Computed values

## BaSr2IrO6 (#12)
HSE06 results
Ba–neighbour distance averaged over the 5 closest atoms: 2.567 angstrom
Sr–neighbour distance averaged over the 5 closest atoms: 2.537 angstrom

## BaSrLaTaO6 (#8)
HSE06 results
Ba–neighbour distance averaged over the 5 closest atoms: 2.738 angstrom
Sr–neighbour distance averaged over the 5 closest atoms: 2.594 angstrom